| crystal | space group | case | functional | largest shift of a host atom [Å] |
|---|---|---|---|---|
| Rb2ThCl2I4 | C2/m | neutral Cl vacancy defect (Vac_Cl), 36-atom supercell | DFT-r2SCAN | 0.159 |
| BaAgSi | Immm | neutral Si-on-Ag antisite, 24-atom cell | DFT-r2SCAN | 0.139 |
| CaFeOSe | Pnma | neutral Fe interstitial, 32-atom cell | DFT-r2SCAN | 0.891 |
| rock salt hafnium(IV) carbide | Fm-3m | neutral interstitial N atom (N_i), 54-atom supercell | DFT-r2SCAN | 0.588 |